Simulation summary

When neutral Nb_W (site 3 of 3) in NbW₃S₅Se₃ (P3m1, #156) (simulation box of 36 atoms) is calculated with rev-vdW-DF2, the density of states within about 0.4 eV of the Fermi level is 0.322 states/eV per atom.
When the (10-10) surface of Ta2RuN3 (P-62m) (13.3 Å film) is calculated with r2SCAN meta-GGA, the mean distance to the nearest neighbour is 2.027 Å, the distance between the film's outermost nuclei is 12.51 Å and the shortest distance between two atoms is 1.942 Å.
We ran HSE06 hybrid DFT on PtAuAgZn (110) (P4mm, #99) (thickness t = 6.1 Å) and found that its density of states within about 0.2 eV of the Fermi level is 0.307 states/eV per atom.
We ran optPBE-vdW on the (110) surface of TaMn (Pm-3m) (6.4 Å film) and found that its work function is 4.9 eV.
We ran GW (G₀W₀@r2SCAN) on a sheet of Pd2Se3 (Cmcm) (3 layers) and found that its theoretical band gap is 0.8 eV.
When SrPbTeO₆ (P312, #149) is calculated with GW (G₀W₀@PBEsol), the theoretical widest gap near the Fermi level is 3.465 eV and the theoretical gap between filled and empty levels is 3.465 eV.
We ran TASK on the (100) surface of Fr2SnI4 (I4/mmm) (9.2 Å film) and found that its electron affinity is 2.8 eV.
We ran r2SCAN meta-GGA on Cu_Au in Nb₂AuC (R3̄m, #166) (1/7 substitution) and found that its density of states within about 0.4 eV of the Fermi level is 0.501 states/eV per atom.